DFT results

| crystal | symmetry | method | modulus of rigidity (G) [GPa] | elastic modulus [GPa] |
|---|---|---|---|---|
| Zr24IrO47 | P1 | r2SCAN | 88 | 230 |
| Ag2SiAs2 | I-42d | r2SCAN+rVV10 | 27 | 72 |
| black dioptase (copper metasilicate) | - | r2SCAN+U+rVV10 | 34 | 91 |
| Sr2CuGa2P3 | P-6m2 | r2SCAN | 51 | 122 |
| Fe3Pd5 | Cmmm | r2SCAN | 66 | 177 |
| SrAg2V4O12 | P4/nbm | r2SCAN | 22 | 59 |
| Sc4Ag3Ga | P4/mmm | r2SCAN | 39 | 103 |
| Ga2TiIr3O12 | Cmmm | r2SCAN | 104 | 273 |
| Sc8Co12ZnSi3 | P-3m1 | r2SCAN | 61 | 159 |
| TlInCl2 | P213 | r2SCAN+rVV10 | 8 | 20 |
| ScIn2Te4 | Cmmm | r2SCAN | 22 | 55 |
| Li2HgAl2S5 | C2 | r2SCAN | 23 | 59 |